Simulation summary

According to r2SCAN, CaMg2MnH8 (P-3m1) has a separation of the two highest valence bands in the VBM spin channel of 0.22 eV.
At the r²SCAN+U level, BaBe2CoF8 (C2/m) shows a separation of the two highest valence bands in the VBM spin channel of 0.09 eV and an absolute energy difference between the majority- and minority-spin VBMs of 0.95 eV.
According to r²SCAN+rVV10, Cs2PaI2Cl4 (I4/mmm) has a separation of the two highest valence bands in the VBM spin channel of 2.10 eV and an absolute energy difference between the majority- and minority-spin VBMs of 2.13 eV.
According to r²SCAN+U, Ba2CaYCo8O14 (P1) has a separation of the two highest valence bands in the VBM spin channel of 0.02 eV.